cubic EuPt4In [F-43m] was studied in r2SCAN meta-GGA, where its magnetic moment equals 1.11 μB/atom.